DFT results

PBEsol run on kesterite Ag₂ZnGeSe₄ finished: lowest optical phonon at the zone centre (negative if imaginary) = 20.60 cm⁻¹, mean lattice thermal conductivity at 300 K = 0.860 W/(m K), lattice thermal conductivity across the c axis at 300 K = 0.889 W/(m K), lattice thermal conductivity along the c axis at 300 K = 0.800 W/(m K), mean lattice thermal conductivity at 300 K with a single isotope of each element = 0.862 W/(m K)
PBEsol run on RuRhGa2 (P4/mmm) finished: lowest optical phonon at the zone centre (negative if imaginary) = 94.15 cm⁻¹, resistivity from phonons at 300 K (in the basal plane) = 5.882 μΩ cm, resistivity from phonons at 300 K (along c) = 7.257 μΩ cm, electron-phonon coupling constant λ = 0.201, electrons' mean free path at 300 K = 19.50 nm
PET-OMat-S (machine-learned potential) run on Ta3MoAu2 (Amm2) finished: bulk modulus = 190 GPa
HSE06 run on RbCaH2F (P4/mmm) finished: formation energy = -1.48 eV/atom
PBEsol run on Zr₂ZnIn (Pmmm) finished: formation energy = -0.32 eV/atom
rev-vdW-DF2 run on CaCdPH (R-3m) finished: elastic constant C13 = 27.07 GPa, elastic constant C33 = 74.50 GPa, elastic constant C44 = 37.72 GPa, Poisson's ratio (Hill average) = 0.221, longitudinal speed of sound in a polycrystal = 4.914 km/s, transverse speed of sound in a polycrystal = 2.941 km/s
MS2 run on Co₂NbSi₂ (I4/mmm), cell parameters taken from Co₂HfSi₂ finished: density of states within about 0.2 eV of the Fermi level = 0.470 states/eV per atom
HSE06 run on Ti₄NbVSi₄ (P4/m) finished: density of states within about 0.4 eV of the Fermi level = 0.387 states/eV per atom, shear modulus (Hill average) = 110.3 GPa, Young's modulus (Hill average) = 273.0 GPa, highest zone-centre vibration of the computed cell = 486.6 cm⁻¹, energy of mixing from Ti2NbSi2 and Ti2VSi2 in the P4/mbm structure = 7.871 meV/atom, Poisson's ratio (Hill average) = 0.238